Computed values

Within r²SCAN, the Al 2p core level of γ-TiAl in P4/mmm (reference: aluminium, in space group 225) is found to have a core-level binding energy referenced to the Fermi level of 71.69 eV, a BE shift of -1.01 eV, an initial-state contribution to the core-level shift of -1.22 eV and a screening contribution to the core-level shift of 0.21 eV. Within HSE06 + spin-orbit coupling, rhombohedral Nb2Ru3Si2 in R3m is found to have a Sa (undoped, 600 K) of -119 μV K⁻¹, a Sa (undoped, 900 K) of -101 μV K⁻¹, a thermopower S (undoped, c direction, 600 K) of -561 μV K⁻¹ and a thermopower S (undoped, c direction, 900 K) of -363 μV K⁻¹. Within r2SCAN and r2SCAN+rVV10, BaTeS2 in Imm2 (remark: signs depend on the cell's orientation) is found to have a r51^el of -0.41 pm/V, a r33^el of 2.09 pm/V, a r42^el of 0.11 pm/V, a r13^el of -0.43 pm/V and a r23^el of 0.09 pm/V. CaAl2Si2-type BaMg2As2 in P-3m1 (at 300 K) was studied in r2SCAN+rVV10, where its ω at 50% κph accumulation equals 60 cm^-1 and its ω at 90% κph accumulation equals 127 cm^-1. Within r²SCAN, 10H-SiC in P3m1 (at 300 K) is found to have an ω at 50% κph accumulation of 167 cm^-1 and an ω at 90% κph accumulation of 360 cm^-1. Within r2SCAN+rVV10 and r2SCAN, monoclinic BaAsSe2 in C2 is found to have a 46 component of the elastic stiffness tensor in Voigt notation of 0.6 GPa. Within r2SCAN + spin-orbit coupling, holes in the valence band of orthorhombic LaGaOSe2 in Pca21 is found to have a Seebeck coefficient (1e+18 cm⁻³ doping, 600 K) of 557 μV K⁻¹, a Seebeck coefficient (1e+19 cm⁻³ doping, 600 K) of 361 μV K⁻¹, a Seebeck coefficient (1e+20 cm⁻³ doping, 600 K) of 187 μV K⁻¹ and a Seebeck coefficient (1e+21 cm⁻³ doping, 600 K) of 88 μV K⁻¹. rhombohedral SrCo(SeO4)2 in R-3 (temperature: 300 K) was studied in r2SCAN+U, where its median MFP of heat-carrying phonons equals 4.6 nm, its median phonon group velocity (heat-carrying modes) equals 2.1 km/s and its median phonon scattering time for heat-carrying modes equals 2.0 ps. Within HSE06 + spin-orbit coupling, holes in the valence band of tetragonal indium(III) telluride in I41md is found to have a Seebeck coefficient (1e+18 cm⁻³ doping, 900 K) of 594 μV K⁻¹, a Seebeck coefficient (1e+19 cm⁻³ doping, 900 K) of 398 μV K⁻¹, a Seebeck coefficient (1e+20 cm⁻³ doping, 900 K) of 221 μV K⁻¹ and a Seebeck coefficient (1e+21 cm⁻³ doping, 900 K) of 90 μV K⁻¹. hexagonal Sr2(NO3)(OH)3 in P-62m was studied in r²SCAN, where its frequency of the most intense Raman mode equals 54 cm^-1, its percent of the area under the Raman spectrum due to the strongest band equals 72, its Raman efficiency dS/dΩ of the most intense line equals 400 ×10⁻⁹ per cm per sr, its Raman scattering efficiency dS/dΩ summed over all modes equals 560 ×10⁻⁹ per cm per sr and its isotropic average of the electronic dielectric tensor equals 2.70. zinc-blende GaP in F-43m was studied in r²SCAN, where its large-polaron binding energy for holes equals 10 meV and its electron Fröhlich polaron binding energy equals 9 meV. orthorhombic CaSn2S5 in Pmmn was studied in r2SCAN+rVV10 and r2SCAN, where its frequency of the strongest IR mode equals 307 cm^-1, its band strength A of the most intense IR absorption equals 613 km/mol, its infrared intensity sum equals 2464 km/mol and its largest ωLO among the polar modes equals 427 cm^-1. sinoite (disilicon dinitride oxide) was studied in r²SCAN, where its s11(0 K) equals 3.38 1/TPa, its s22(0 K) equals 4.32 1/TPa, its s33(0 K) equals 3.05 1/TPa, its s12(0 K) equals -1.08 1/TPa, its s13(0 K) equals -0.44 1/TPa and its s23(0 K) equals -0.28 1/TPa. Within r²SCAN, rhombohedral NaBa3BiO6 in R-3c (temperature: 600 K) is found to have a median MFP of heat-carrying phonons of 16 nm, a median phonon group velocity (heat-carrying modes) of 2.3 km/s and a median phonon scattering time for heat-carrying modes of 6.1 ps. anti-Ruddlesden-Popper Sr4P2O in I4/mmm was studied in r2SCAN+rVV10 (remark: has imaginary modes), where its frequency of the most unstable phonon mode equals -22 cm^-1, its upper limit of the phonon spectrum equals 480 cm^-1 and its highest zone-center longitudinal optical phonon frequency equals 428 cm^-1. Within r2SCAN + spin-orbit coupling, As2P in C2/m (remark: The undoped crystal's own electrons and holes change the coefficient by 10 μV/K or more up to 10¹⁸ per cm³ at 900 K, and the second set's often at heavier doping and lower temperature too. Those values hang on the gap, and on giving electrons and holes the same relaxation time. r2SCAN usually makes a gap too narrow. HSE06 gives these bands a gap of 1.47 eV) is found to have a S (undoped, 600 K) of -275 μV K⁻¹ and a S (undoped, 900 K) of -223 μV K⁻¹.